Simulation summary

a-SiO2, surface OH number density = 4.1 per nm², etch step (*O)SiF3 + HF(g) + H2O(g) → *OH + H2O(g) + SiF4(g) (HF breaking the last Si-O back bond, with H2O as the proton's relay; once the site has reacted with 2 HF), 1.45 nm² cell, Si site starting with 1.57, 1.57 and 1.57 Å bonds to F and one 1.59 Å bond to O
functional: ωB97M-V//r2SCAN+rVV10 with a CCSD(T) cluster correction
remark: r2SCAN+rVV10 missed its lab check on barriers; one patch of a glass that a learned potential made; one site of one small amorphous model; the surface is metastable, as it has a lower form
intrinsic activation energy (relative to the adsorbed reactant): 0.56 eV
transition-state energy relative to the separated reactants: -0.74 eV
Ea,rev (from an intermediate): 0.04 eV
effective barrier including desorption, defined as the largest rise from any state to a later state: 1.27 eV